With rVV10, we obtain for Sn$_{2}$Nb$_{2}$Te$_{5}$SSe$_{2}$ (Cm, no. 8) (remark: doubtful: the cell and its end members may not have kept one structure) an energy of mixing from NbSnS3Se and NbSnTe3Se in the Pm structure of 10.30 meV/atom.
Calculations on NbSnTeS2Se (Cm, No. 8) with HSE03 (remark: doubtful: it includes the strain energy of another functional's geometry) yield an energy of mixing from NbSnS3Se and NbSnTe3Se in the Pm structure of 21.66 meV/atom.
Calculations on Sn$_{2}$Nb$_{2}$Te$_{3}$S$_{3}$Se$_{2}$ (Cm, no. 8) with PET-OMat-S (machine-learned potential) (remark: doubtful: it includes the strain energy of another functional's geometry) yield an energy of mixing from NbSnS3Se and NbSnTe3Se in the Pm structure of 1.889 meV/atom.